At the SevenNet-l3i5 (machine-learned potential) level, rhombohedral Sc4HfAl2 (#166) shows a ΔEf of -0.26 eV/atom.

According to OFR2, Y2ScWHf3N8 (C2/m) (remark: doubtful: it includes the strain energy of another functional's geometry) has a ΔEf of -1.74 eV/atom.

At the r2SCAN+SOC level, hexagonal Hf2Se (#194) (remark: doubtful: it includes the strain energy of another functional's geometry) shows a ΔEf of -0.93 eV/atom.

According to PBEsol, monoclinic Tl2Cu2HfS4 (#12) has a ΔEf of -0.79 eV/atom.

At the TM level, orthorhombic BaMgAg (#62) (remark: doubtful: it includes the strain energy of another functional's geometry) shows a ΔEf of -0.12 eV/atom.

At the PET-OMat-S (machine-learned potential) level, orthorhombic TaMn5 (#65) shows a ΔEf of 0.01 eV/atom.

According to HSE06, Cs2K2CdAs2 (R-3m) has a ΔEf of -0.47 eV/atom.

At the HSE06 level, monoclinic PbSnSSe (#8) shows a ΔEf of -0.48 eV/atom.

At the PBEsol level, monoclinic ordered KTe0.5Se1.5 (#14) shows a ΔEf of -0.67 eV/atom.

At the TPSS level, TaVO5 (P4/n) shows a ΔEf of -2.55 eV/atom.

At the LDA level, trigonal Ag8CuIn5 (#156) shows a ΔEf of 0.08 eV/atom.

At the SevenNet-0 (machine-learned potential) level, trigonal Rh2Al3 (#164) shows a ΔEf of -0.94 eV/atom.

At the PBEsol level, cubic TiNiZnIn (#216) shows a ΔEf of -0.22 eV/atom.

According to HSE06, orthorhombic Pd5Au (#65) (remark: doubtful: it includes the strain energy of another functional's geometry) has a ΔEf of -0.05 eV/atom.

At the PET-OMat-S (machine-learned potential) level, rhombohedral HgInPSe (#160) shows a ΔEf of -0.22 eV/atom.

At the BEEF-vdW level, tetragonal Ni4InSn6 (#121) (remark: doubtful: it includes the strain energy of another functional's geometry) shows a ΔEf of -0.07 eV/atom.

At the MS-PBEl level, triclinic Sn3GeRuP4 (#1) (remark: doubtful: it includes the strain energy of another functional's geometry) shows a ΔEf of -0.12 eV/atom.

At the PBEsol level, monoclinic Rb2CaZn2Se4 (#12) shows a ΔEf of -1.18 eV/atom.

According to TM, LaY5PSb5 (Cm) (remark: doubtful: it includes the strain energy of another functional's geometry) has a ΔEf of -1.28 eV/atom.

According to vdW-DF2, orthorhombic Nb4Mo2Si3Ge (#38) has a ΔEf of -0.24 eV/atom.

At the r2SCAN level, orthorhombic Pt4NiAl2Co3 (#38) shows a ΔEf of -0.49 eV/atom.

According to SevenNet-0 (machine-learned potential), monoclinic Hf2SnSe6 (#12) (remark: doubtful: it includes the strain energy of another functional's geometry) has a ΔEf of -1.02 eV/atom.

According to PBEsol, Na3LiRu4O8 (C2/m) has a ΔEf of -1.04 eV/atom.

At the SevenNet-0 (machine-learned potential) level, monoclinic Ba3STeSe (#10) shows a ΔEf of -2.01 eV/atom.

At the r2SCAN+D3(BJ) level, TiSn2S6 (P-31m) shows a ΔEf of -0.84 eV/atom.

According to PBEsol, monoclinic BiSb3Te6 (#11) has a ΔEf of -0.10 eV/atom.

At the PET-OMAD-S (machine-learned potential) level, Cu8SiGe3 (I4mm) shows a ΔEf of 0.00 eV/atom.

According to HSE06, orthorhombic FeCoNi (#62) (remark: doubtful: it includes the strain energy of another functional's geometry) has a ΔEf of -0.01 eV/atom.

At the r2SCAN level, triclinic Fe2SiGe7As3P5 (#1) shows a ΔEf of -0.10 eV/atom.

According to LDA, Cr2NiB2 (Immm) (remark: doubtful: it includes the strain energy of another functional's geometry) has a ΔEf of -0.45 eV/atom.

At the HSE06 level, tetragonal Rb4OBr2 (#139) shows a ΔEf of -1.50 eV/atom.

At the PET-OMAD-S (machine-learned potential) level, a 2D form of 1T-TiSSe (1 layer) (remark: doubtful: it includes the strain energy of another functional's geometry) shows a ΔEf of -1.24 eV/atom.